Simulation summary

crystal  space group  theory  electron effective mass [m_e]
Na3Bi2MnSe6  P-1  r2SCAN+rVV10  1.10
K2Mg3SiP4  C222  DFT (r2SCAN)  0.55
NiMn2(PO4)3  C2  r2SCAN+U  1.60
CsCdUI6  P312  r2SCAN+U  1.10
monoclinic Tl2Ag2ZrS4  C2/m  DFT (r2SCAN)  0.74
trigonal CsYNiCl6  P312  r2SCAN+U+rVV10  33.00
rhombohedral RbNaTlBi  R3m  r2SCAN+rVV10  0.31
tetragonal K2TlInSe4  I-4  r2SCAN+rVV10  0.34
orthorhombic CaZnOSe  Pnma  DFT (r2SCAN)  0.26
triclinic Ca3Co4O9  P1  r2SCAN+U  29.00
monoclinic Ca4GeI4  C2/m  r2SCAN+rVV10  0.49
SrCdSbH  P3m1  DFT (r2SCAN)  0.27